Crystal, Symmetry, Functional, E_form [eV per atom]
Ni19O20, P-3m1, r²SCAN+U, -1.14
Al2BaSi2, I4/mmm, DFT-PBEsol, -0.34
CaMnSb2Sr, Pna2_1, DFT-r2SCAN, -0.97
potassium metathioborate, R-3c, DFT-r2SCAN, -1.02
boron trifluoride, P3_121, r²SCAN+D4, -3.01
Cl6RbRu, C2/c, r²SCAN+rVV10, -1.18
SnGe8Si, I-4, DFT-r2SCAN, 0.02
Cs3N3Se, P-42_1m, DFT-r2SCAN, -0.64
AsCl7GaLi, P6_3mc, r²SCAN+D4, -1.30
Cr5Lu7O18, P2_1/c, r²SCAN+U, -3.29
ordered Rb0.75K1.25Be2O3, R3, r²SCAN+rVV10, -2.33
double perovskite barium indium tantalate, -, DFT-r2SCAN, -2.98